Formula, Space group, Functional, Elastic stiffness constant C11 [GPa], Elastic stiffness constant C12 [GPa], Elastic stiffness constant C13 [GPa], Elastic stiffness constant C22 [GPa], Elastic stiffness constant C23 [GPa], Elastic stiffness constant C33 [GPa]
Ca5SnTe6, C2/m, r2SCAN+rVV10, 75.6, 21.5, 29.9, 75.6, 30.0, 67.1